With PBEsol on HSE06 geometries, we obtain for a Si vacancy (charge 0; 6.7 Å into the Si from the interface; nearest its centre are Si at 2.0 Å, Si at 2.0 Å and Si at 2.1 Å) in a stack of SiO2-covered Si(110) (remark: atoms' shifts narrowly missed their lab check; one small model of the interface) a change in Si 2p binding energy on introducing the defect (initial-state model, single atom, lower in value of 2 kinds of site 2.0 Å from the defect centre) of 0.41 eV, a change in Si 2p binding energy on introducing the defect (initial-state model, single atom, higher in value of 2 kinds of site 2.0 Å from the defect centre) of 0.61 eV, a defect-induced initial-state Si 2p binding-energy shift averaged over 2 atoms 2.1 Å from the defect center of 0.42 eV, a change in Si 2p binding energy on introducing the defect (initial-state model, single atom, lower in value of 2 kinds of site 3.5 Å from the defect centre) of 0.21 eV, a defect-induced Si 2p BE shift without final-state effects (mean of 2 atoms 3.5 Å from the defect center, higher signed value of the 2 site types there) of 0.28 eV and a defect-induced initial-state ΔEB(Si 2p) for one atom at a distance of 3.6 Å from the defect center of 0.25 eV.